According to RPBE ΔSCF on r²SCAN+rVV10 geometries, a surface Ir atom (bonded to 9 Ir, and to O of the adsorbate; 1.2 Å below the adsorbate-free surface's top heavy atom; Ir-Ir 2.66 to 2.77 Å, Ir-adsorbate O 1.98 Å) beside reacted acetic acid (split into C2H3O (on Ir and O) and OH (on Ir)) on (2×2)-O_fcc/Ir(111) at θ_O = 0.25 (coverage 0.98 per nm²) (remark: other products may be lower) has an Ir 4f7/2 binding energy (referenced to the Fermi level, calibrated to one measured line) of 60.95 eV and an Ir 4f7/2 CLS relative to the substrate component of 0.14 eV.